r2SCAN predicts that Ni impurity at the Σ7 (321)[-111] symmetric tilt grain boundary of face-centered cubic Cu (ground-state solute position, one solute per 0.96 nm² of boundary) has a shortest Ni-Cu distance from the solute of 2.47 Å, a Ni solute charge from Bader analysis of -0.10 e and a volume of the Voronoi polyhedron around the Ni solute of 11.1 Å^3.